Calculated properties

[PBEsol] orthorhombic MoPt in #51: longest distance from Pt to its first shell of neighbours = 2.810 Å